DFT results

Q: What does r2SCAN meta-GGA give for a 2D sheet of Hf4PtS8TeSe (remark: doubtful: the k-points may have missed a band edge, or a crossing of bands)?
A: The theoretical energy gap is 0.32 eV.

Task: estimate the DFT (PBE) result for cubic Sr3CdF8 in Pm-3m, No. 221.
Answer: calculated density 4.553 g/cm³, average nearest-neighbor distance 2.459 Å, a-axis length 5.772 Å and mean Sr-site bond distance (CN = 8) 2.520 Å

Q: What does DFT (PBE) give for trigonal InGaPSb in P3m1, No. 156 (+2.4% isotropic strain within the (0001) plane)?
A: The lowest zone-center optical phonon frequency (negative if imaginary) is 44.27 1/cm.

Q: What does DFT (PBEsol) give for Li2TaNbO6 in R3 (-4.5% uniaxial strain along [11-20], other dimensions held)?
A: The E_strain is 16.21 meV atom⁻¹ and the stress along the uniaxial loading direction (positive for tension) is -10.67 GPa.

Task: estimate the DFT (PBE) result for tetragonal WZrGe2 in P4/mmm, No. 123 (external pressure of 5 GPa).
Answer: DOS near E_F (about ±0.2 eV) 0.666 states/eV per atom and mean Fermi speed 4.216 10⁵ m/s

Task: estimate the DFT (PBE) result for a sheet of Nb2Se3S (+1.5% biaxial strain in its plane).
Answer: DOS near E_F (about ±0.2 eV) 0.858 states/eV per atom, E_strain 5.461 meV atom⁻¹ and mean in-plane stress (σ_xx + σ_yy)/2 (negative in compression) 1.729 N/m

Task: estimate the PET-MAD-S 1.6 (machine-learned potential) result for CaF2 in Fm-3m (-1% biaxial strain in the (111) plane).
Answer: E_strain 1.005 meV atom⁻¹ and direction-averaged in-plane stress σ_ip (positive for tension) -1.261 GPa

Q: What does SevenNet-l3i5 (machine-learned potential) give for orthorhombic KAuCl2 in Amm2, No. 38 (remark: without LO-TO splitting)?
A: The highest Γ-point phonon frequency is 195 1/cm.

In experiments on unstrained TiO2 (rutile, P42/mnm), the highest zone-centre phonon is 826 cm⁻¹ (single crystal, B2g mode).
Q: What does DFT (PBEsol) give for rutile (TiO2) (+2% uniaxial strain parallel to [001]) (remark: without LO-TO splitting)?
A: The highest Γ-point phonon frequency is 791 1/cm.

Q: What does DFT (PBEsol) give for Al2NP in R-3m (+0.75% uniaxial strain along [1-100])?
A: The DOS near E_F (about ±0.2 eV) is 0.206 states/eV per atom, the mean Fermi speed is 8.186 10⁵ m/s, the E_strain is 0.003 meV atom⁻¹ and the stress along the uniaxial loading direction (positive for tension) is 0.263 GPa.

Q: What does r2SCAN meta-GGA give for tetragonal NaZnP in P4/nmm, No. 129?
A: The theoretical direct band gap is 1.213 eV.

Q: What does DFT-LDA give for orthorhombic CdZnSn4O10 in Amm2, No. 38 (+2% isotropic strain within the (010) plane)?
A: The average volume per atom is 13.5 A^3/atom.

Measurements on unstrained MgO (Fm-3m) find a band gap of 7.8 eV (direct).
Q: What does PBE0@PBE give for MgO in Fm-3m (-1.6% uniaxial strain along [111])?
A: The theoretical energy gap is 7.60 eV.

Q: What does DFT (PBE) give for hexagonal Y2MoN2O2 in P-6m2, No. 187 (external pressure of 2.5 GPa)?
A: The a-axis length is 3.371 Å, the c-axis lattice parameter is 9.667 Å, the calculated density is 5.826 g/cm³, the average nearest-neighbor distance is 2.166 Å and the mean Y-site bond distance (CN = 6) is 2.377 Å.

Q: What does DFT (PBEsol) give for Ga2NAs in P3m1 (+2.4% biaxial strain in the (0001) plane, other dimensions held)?
A: The average nearest-neighbor distance is 2.113 Å, the shortest N nearest-neighbour distance is 1.956 Å and the distance from N to its farthest first-shell neighbor is 2.171 Å.

Q: What does DFT-LDA give for InTe in R3m?
A: The lowest zone-center optical phonon frequency (negative if imaginary) is 34.53 1/cm.